{"formula": "AuAg4", "sg": "R-3m", "case": "(10-11) surface plane, 4.9-Å-thick slab", "xc": "vdW-DF-C09", "remark": "doubtful: it includes the strain energy of another functional's geometry", "surface energy per unit area [J m⁻²]": 1.49}
{"formula": "AcIrCoO6", "sg": "P312", "case": "neutral Ac interstitial, 27-atom cell", "xc": "r2SCAN", "remark": "doubtful: the average over energy may be far from the value at the Fermi level itself, and can even change the other way", "density of electronic states g(E) within roughly 0.4 eV on either side of the Fermi level [states/eV per atom]": 0.334}
{"formula": "Ag2Cu", "sg": "P-3m1", "case": "Ni substituting for Ag (site 2 of 3), 1 in 24", "xc": "PBEsol", "ΔE_sub [eV]": 0.60}
{"formula": "Al4Zr2C5", "sg": "R-3m", "case": "Al-site Au (site 1 of 2), substitution level 1/12", "xc": "PET-OMat-S (machine-learned potential)", "ΔE_sub [eV]": 4.78}
{"formula": "YNiCuZn", "sg": "R3m", "xc": "r2SCAN", "E_form [eV atom⁻¹]": -0.32}
{"formula": "ScPd5Ag2", "sg": "I4/mmm", "case": "(100) surface plane, 6.0-Å-thick slab", "xc": "r2SCAN", "calculated bandgap [eV]": 0.00}
{"formula": "MgLaRhGe2", "sg": "I-4m2", "case": "(100) surface plane, 10.4-Å-thick slab", "xc": "r2SCAN", "surface energy per unit area [J m⁻²]": 1.38}
{"formula": "Ta2V2CN3", "sg": "P3m1", "case": "neutral H at an interstitial site, 32-atom supercell, referenced to the pure elements", "xc": "HSE06", "remark": "doubtful: it includes the strain energy of another functional's geometry", "E_form [eV]": -0.42}
{"formula": "NiAu", "case": "thin film exposing the (001) face, thickness ~14 Å, Cu replacing the outermost Au atoms", "xc": "PBEsol", "average nearest-neighbor distance [Å]": 2.451, "vertical distance between the top and bottom atoms [Å]": 10.91, "nearest-neighbour distance from a substitution site to the rest of the slab [Å]": 2.409}
{"formula": "YbIr", "case": "thin film exposing the (110) face, ca. 12 Å thick", "xc": "HSE12", "density of electronic states g(E) within roughly 0.2 eV on either side of the Fermi level [states/eV per atom]": 0.710}
{"formula": "In2Al4As5Sb", "sg": "P3m1", "case": "Ge substituting for Al (site 2 of 4), 1 in 16", "xc": "LDA", "remark": "doubtful: the moment doesn't fit the electron count, so bands are partly filled on this k-mesh", "total spin moment per cell [μB]": 0.682, "max. atomic spin moment ms [μB]": 0.136}
{"formula": "RuNiGaAl", "sg": "Pmmm", "xc": "r2SCAN", "density of electronic states g(E) within roughly 0.4 eV on either side of the Fermi level [states/eV per atom]": 0.301}
{"formula": "La7RuPt4", "sg": "Cm", "case": "neutral La vacancy (site 1 of 7), 36-atom cell", "xc": "r2SCAN+D3(BJ)", "density of electronic states g(E) within roughly 0.4 eV on either side of the Fermi level [states/eV per atom]": 0.736}
{"formula": "Mo3Al8", "sg": "C2/m", "case": "Au substituting for Mo (11-fold site), 11.1% Au", "xc": "PBEsol", "density of electronic states g(E) within roughly 0.4 eV on either side of the Fermi level [states/eV per atom]": 0.299}
{"formula": "MnFe4Co", "sg": "P3m1", "case": "(11-20) surface plane, 3.6-Å-thick slab", "xc": "PBEsol", "remark": "doubtful", "calculated bandgap [eV]": 0.00}
{"formula": "MgSc5Pt4", "sg": "P4/mmm", "case": "(110) surface plane, 9.4-Å-thick slab", "xc": "r2SCAN", "surface energy per unit area [J m⁻²]": 1.23}
{"formula": "SnGeSSe3", "sg": "P21/m", "case": "sheet, 2 layers", "xc": "rVV10", "E_vac − E_CBM [eV]": 5.88}
{"formula": "PbBi2Po4", "sg": "R-3m", "case": "2D form, 2-layer stack", "xc": "r2SCAN+rVV10+SOC", "vacuum work function [eV]": 4.36}
{"formula": "Ru2Co3Cu5", "sg": "P-6m2", "xc": "PBEsol", "unit-cell parameter a [Å]": 2.563, "unit-cell edge length c [Å]": 20.31}
{"formula": "CuIn2AsS2", "sg": "I-4m2", "case": "Se substituting for S, 1 in 10", "xc": "PBEsol0", "remark": "doubtful", "calculated width of the largest electronic gap close to EF [eV]": 1.270, "calculated E_LUMO − E_HOMO [eV]": 1.270}
{"formula": "MgZn5S4Se2", "sg": "Cm", "case": "Zn-site Cu (site 4 of 5), substitution level 1/10", "xc": "PBEsol", "ΔE_sub [eV]": 1.60}
{"formula": "chalcopyrite CdGeAs2", "sg": "I-42d", "xc": "PET-MAD-S 1.6 (machine-learned potential)", "V/N [Å³/atom]": 25.3}
{"formula": "Ti4Pt3", "sg": "R-3", "case": "Ti-site Mo (site 2 of 3), substitution level 1/16", "xc": "MACE-MPA-0 (machine-learned potential)", "ΔE_sub [eV]": 0.20}
{"formula": "YIn2GaAl3N7", "sg": "Cm", "xc": "r2SCAN", "remark": "doubtful", "harmonic mean of the directional hole effective masses [m_0]": 0.748}
{"formula": "Ga8Sn", "sg": "I4/mmm", "case": "(101) surface plane, 8.0-Å-thick slab", "xc": "HSE12", "vacuum work function [eV]": 4.25}
{"formula": "Fe13Sn3", "sg": "Pm-3m", "xc": "r2SCAN", "E_form [eV atom⁻¹]": 0.06}
{"formula": "Sc2Zn3Al", "sg": "P63/mmc", "case": "(10-10) surface plane, 9.1-Å-thick slab", "xc": "r2SCAN", "density of electronic states g(E) within roughly 0.2 eV on either side of the Fermi level [states/eV per atom]": 0.882}
{"formula": "Nb2FeB2", "sg": "P4/mbm", "case": "neutral B interstitial, 30-atom supercell, referenced to the pure elements", "xc": "GAM", "remark": "doubtful: it includes the strain energy of another functional's geometry", "E_form [eV]": 1.49}
{"formula": "Nb3Se4", "sg": "P63/m", "case": "Nb-site Si, substitution level 1/12", "xc": "r2SCAN+D3(BJ)", "density of electronic states g(E) within roughly 0.4 eV on either side of the Fermi level [states/eV per atom]": 0.370}
{"formula": "LaZrGe", "sg": "I4/mmm", "case": "neutral Ge vacancy, periodic cell with 30 atoms", "xc": "vdW-DF-cx", "density of electronic states g(E) within roughly 0.4 eV on either side of the Fermi level [states/eV per atom]": 1.287}
{"formula": "FrLiPo", "sg": "P4/nmm", "case": "neutral Cu at an interstitial site, periodic cell with 24 atoms", "xc": "r2SCAN", "remark": "doubtful", "max. atomic spin moment ms [μB]": 0.468}
{"formula": "Cu2Cr3SbSe8", "sg": "R-3m", "xc": "r2SCAN+rVV10", "density of electronic states g(E) within roughly 0.4 eV on either side of the Fermi level [states/eV per atom]": 0.286, "near-EF spin polarization [%]": 15.02, "max. atomic spin moment ms [μB]": 3.004}